Calculated properties

When orthorhombic RbCN (space group Imm2) (compare: mixture) is calculated with LDA against the same mixture, the E(compound) − E(competing-phase mixture) in DFT-LDA is 273 meV per atom.
We ran DFT (r2SCAN) on cubic Li<sub>9</sub>Mg<sub>3</sub>Ir<sub>4</sub> (space group Pm-3m) and found that its formation enthalpy is -0.04 eV per atom.
We ran DFT (r2SCAN) on cubic Ni<sub>8</sub>FeS<sub>8</sub> (space group Fm-3m) and found that its formation enthalpy is -0.46 eV per atom.
We ran DFT (PBE) on tetragonal ThSbTe (space group P4/nmm) and found that its crystal density is 8.84 g/cm^3, its decomposition energy ΔE<sub>d</sub> (compound minus competing phases) is -57 meV per atom, its cohesion energy is 4.84 eV per atom and its electronic DOS g(E<sub>F</sub>) is 0.51 per eV per atom.
When Ni2TaTe2S (space group P21/m) is calculated with r2SCAN+rVV10, the volume is 21.1 Å3/atom.
When orthorhombic YPdGe (space group Imm2) is calculated with DFT (r2SCAN), the crystal density is 7.60 g/cm^3, the decomposition energy ΔE<sub>d</sub> (compound minus competing phases) is 23 meV per atom, the cohesion energy is 5.06 eV per atom and the electronic DOS g(E<sub>F</sub>) is 0.59 per eV per atom.
We ran DFT (r2SCAN) on monoclinic Sr<sub>2</sub>MnOsO<sub>6</sub> (space group C2/m) and found that its largest site-resolved magnetic moment is 3.13 μB, its μ_0M_s is 0.10 T, its unsigned degree of spin polarisation at E<sub>F</sub> is 100 % and its energy by which FM order is favored over the best competing order is -154 meV per magnetic atom.
We ran r2SCAN+rVV10 on monoclinic Rb<sub>2</sub>Zn<sub>3</sub>TeS<sub>3</sub> (space group Cc) and found that its crystal density is 4.23 g/cm^3, its decomposition energy ΔE<sub>d</sub> (compound minus competing phases) is 32 meV per atom and its cohesion energy is 3.10 eV per atom.
When hexagonal Hf<sub>2</sub>ReB<sub>6</sub> (space group P6/mmm) is calculated with DFT (r2SCAN), the bulk modulus B is 278 GPa.
We ran r2SCAN+U+rVV10 on monoclinic Rb<sub>2</sub>FeI<sub>4</sub> (space group P2<sub>1</sub>) and found that its volume is 43.0 Å3/atom.
When monoclinic Sr<sub>5</sub>Co<sub>2</sub>Fe<sub>2</sub>O<sub>11</sub> (space group Cm) is calculated with r2SCAN+U, the crystal density is 5.25 g/cm^3 and the decomposition energy ΔE<sub>d</sub> (compound minus competing phases) is 35 meV per atom.
When rhombohedral Y<sub>2</sub>Tc<sub>3</sub>Os (space group R-3m) is calculated with DFT (r2SCAN), the volume is 18.2 Å3/atom.
When cubic CsNaTa<sub>2</sub>O<sub>6</sub> (space group Fm-3m) is calculated with DFT (r2SCAN), the bulk modulus B is 204 GPa.
We ran DFT (r2SCAN) on NaBrF2 (space group C2/m) and found that its magnetic moment is 0.00 μB/atom.
We ran DFT (r2SCAN) on trigonal KCu<sub>3</sub>Cd(CN)<sub>6</sub> (space group P312) and found that its calculated VBM–CBM gap is 2.27 eV.
When orthorhombic LuPdP (space group Pnma) is calculated with DFT (r2SCAN), the crystal density is 10.17 g/cm^3, the decomposition energy ΔE<sub>d</sub> (compound minus competing phases) is -4 meV per atom, the cohesion energy is 5.28 eV per atom and the electronic DOS g(E<sub>F</sub>) is 0.03 per eV per atom.